LiLa3SnS7 (P63): calculated and measured properties

Density: calculated: r²SCAN 4.51 g/cm³; r2SCANh 4.53 g/cm³ | measured: 4.631 g/cm³ (hexagonal, calculated from X-ray cell)
Band gap: calculated: HSE06 3.09 eV; DD-r2SCANH with spin-orbit coupling 3.46 eV; r²SCAN 2.46 eV; r2SCANh 3.14 eV | measured: 2.4 eV (hexagonal)